DFT-PBEsol predicts that a (111) superlattice of perovskite BaTiO3 and BaSnO3 (3 and 1 cation planes in turn, stress-free) (remark: not checked against measurements) has an energy relative to 0.75 perovskite BaTiO3 + 0.25 perovskite BaSnO3 of 2.0 meV per formula unit.